- Ru3Pt (Immm): PBE density of electronic states g(E) within roughly 0.2 eV on either side of the Fermi level 1.420 states/eV per atom, mean carrier speed at the Fermi energy 3.280 10⁵ m/s
- orthorhombic FeCoPtNi (No. 47): PBEsol (remark: doubtful: the k-mesh, or the interpolation on it, may be too coarse) density of electronic states g(E) within roughly 0.2 eV on either side of the Fermi level 0.731 states/eV per atom, mean carrier speed at the Fermi energy 3.662 10⁵ m/s, spin polarization near EF -39.56 %
- cubic Nb₆CoCu (No. 200), uniaxial [001] strain of +1.6%: r2SCAN density of electronic states g(E) within roughly 0.2 eV on either side of the Fermi level 0.865 states/eV per atom, total energy per atom referenced to zero strain 3.926 meV/atom, stress along the uniaxial loading direction (positive for tension) 4.885 GPa
- rhombohedral CoMnO₃ (No. 148), +0.8% equibiaxial strain in (0001): PBEsol (remark: not the ground state) density of electronic states g(E) within roughly 0.2 eV on either side of the Fermi level 0.796 states/eV per atom, spin polarization near EF -53.89 %, largest atomic spin magnetic moment 2.764 μ_B, total energy per atom referenced to zero strain 1.005 meV/atom, mean in-plane stress σ∥ (positive = tensile) 2.480 GPa
- L10 PdZn (P4/mmm): r2SCAN density of electronic states g(E) within roughly 0.2 eV on either side of the Fermi level 0.209 states/eV per atom, mean carrier speed at the Fermi energy 10.69 10⁵ m/s
- LaYTi2O6 (P4/mmm): LDA density of electronic states g(E) within roughly 0.2 eV on either side of the Fermi level 0.369 states/eV per atom
- TiSnSe4, sheet: PBE density of electronic states g(E) within roughly 0.2 eV on either side of the Fermi level 0.219 states/eV per atom
- trigonal HfTiVN₃ (No. 156), -1.6% equibiaxial strain in (101̄0): AM05 density of electronic states g(E) within roughly 0.2 eV on either side of the Fermi level 0.473 states/eV per atom, total energy per atom referenced to zero strain 9.068 meV/atom, mean in-plane stress σ∥ (positive = tensile) -9.346 GPa
- rhombohedral Ag₃Zn (No. 166): PBEsol density of electronic states g(E) within roughly 0.2 eV on either side of the Fermi level 0.251 states/eV per atom, mean carrier speed at the Fermi energy 11.96 10⁵ m/s, Hill-averaged shear modulus GH 34.57 GPa, E_VRH 94.32 GPa, elastic stiffness constant C11 180.0 GPa, elastic stiffness constant C12 89.39 GPa
- rhombohedral ScMnO₃ (No. 167): r2SCAN density of electronic states g(E) within roughly 0.2 eV on either side of the Fermi level 0.106 states/eV per atom, spin polarization near EF 100 %, largest atomic spin magnetic moment 3.406 μ_B [expt.: ScMnO3 (hexagonal, P63cm): ordered moment 4 μB (for Mn, 4.2 K, approximate)]
- orthorhombic Ag₃Sb (No. 25), (100) in-plane biaxial strain of +2%, no out-of-plane cell relaxation: PBE density of electronic states g(E) within roughly 0.2 eV on either side of the Fermi level 0.323 states/eV per atom, mean in-plane stress σ∥ (positive = tensile) 2.966 GPa
- orthorhombic W₂MoSi₆ (No. 69), +1.6% strain along the [010] axis, no transverse cell relaxation: LDA (remark: doubtful) density of electronic states g(E) within roughly 0.2 eV on either side of the Fermi level 0.109 states/eV per atom
- cubic IrPt (No. 221): r2SCAN density of electronic states g(E) within roughly 0.2 eV on either side of the Fermi level 1.399 states/eV per atom
- orthorhombic W₃Mo₂ (No. 69), -3% equibiaxial strain in (001): revPBE density of electronic states g(E) within roughly 0.2 eV on either side of the Fermi level 0.524 states/eV per atom
- tetragonal HfNbO₄ (No. 115), at a pressure of 3 GPa: revTPSS density of electronic states g(E) within roughly 0.2 eV on either side of the Fermi level 0.660 states/eV per atom
- fcc indium metal: LDA density of electronic states g(E) within roughly 0.2 eV on either side of the Fermi level 0.436 states/eV per atom, mean carrier speed at the Fermi energy 14.82 10⁵ m/s
- Ru2N (R-3m), +1.8% shear strain between [0001] and [1-100]: rSCAN density of electronic states g(E) within roughly 0.2 eV on either side of the Fermi level 1.046 states/eV per atom, mean carrier speed at the Fermi energy 4.360 10⁵ m/s, total energy per atom referenced to zero strain 0.561 meV/atom, shearing stress 0.878 GPa
- rhombohedral Sc₂Ag₅Al (No. 166), uniaxial [112̄0] strain of -3%: RPBE density of electronic states g(E) within roughly 0.2 eV on either side of the Fermi level 0.609 states/eV per atom
- TiPdSi2 (P21/m), at 6 GPa: WC density of electronic states g(E) within roughly 0.2 eV on either side of the Fermi level 0.324 states/eV per atom
- hexagonal LuAuGe (No. 186), uniaxial [112̄0] strain of +0.75%: AM05 (remark: doubtful) density of electronic states g(E) within roughly 0.2 eV on either side of the Fermi level 0.144 states/eV per atom
- trigonal VCo₂Si₆ (No. 164): r2SCAN density of electronic states g(E) within roughly 0.2 eV on either side of the Fermi level 0.337 states/eV per atom
- trigonal Ge₂V₂Te₅ (No. 164): rev-vdW-DF2 density of electronic states g(E) within roughly 0.2 eV on either side of the Fermi level 0.831 states/eV per atom, spin polarization near EF 95.30 %, largest atomic spin magnetic moment 2.041 μ_B
- trigonal Ag₃In (No. 164), -2.4% equibiaxial strain in (0001): LDA (remark: doubtful) density of electronic states g(E) within roughly 0.2 eV on either side of the Fermi level 0.258 states/eV per atom, mean carrier speed at the Fermi energy 12.14 10⁵ m/s
- orthorhombic Zr₂TaNbN₄ (No. 25): rVV10 density of electronic states g(E) within roughly 0.2 eV on either side of the Fermi level 0.344 states/eV per atom
- tetragonal Sc₂AlGaAs₄ (No. 123): PBE density of electronic states g(E) within roughly 0.2 eV on either side of the Fermi level 0.346 states/eV per atom
- CuAl2-type Ta₂Ni: WC density of electronic states g(E) within roughly 0.2 eV on either side of the Fermi level 0.994 states/eV per atom
- ferrous iodide, nanosheet, isotropic in-plane strain of -2.4%: RPBE density of electronic states g(E) within roughly 0.2 eV on either side of the Fermi level 1.290 states/eV per atom, spin polarization near EF -99.99 %, largest atomic spin magnetic moment 3.300 μ_B
- trigonal TiNbAlC (No. 164): SCAN density of electronic states g(E) within roughly 0.2 eV on either side of the Fermi level 0.287 states/eV per atom
- rhombohedral GeSi₄C₅ (No. 160): GFN1-xTB (tight binding) density of electronic states g(E) within roughly 0.2 eV on either side of the Fermi level 0.194 states/eV per atom
- hexagonal Mn₃Ru₃AsP₂ (No. 174), at the lattice parameters of Mn₃Ni₃AsP₂: PBEsol density of electronic states g(E) within roughly 0.2 eV on either side of the Fermi level 0.923 states/eV per atom, spin polarization near EF 10.53 %, largest atomic spin magnetic moment 2.390 μ_B
- trigonal Au₃In₄Sn₂ (No. 164), ordered, space group P3̄m1, 33% unlike pairs: PBEsol density of electronic states g(E) within roughly 0.2 eV on either side of the Fermi level 0.345 states/eV per atom
- hexagonal TaWN₂ (No. 187): PBEsol density of electronic states g(E) within roughly 0.2 eV on either side of the Fermi level 0.403 states/eV per atom, mean carrier speed at the Fermi energy 5.622 10⁵ m/s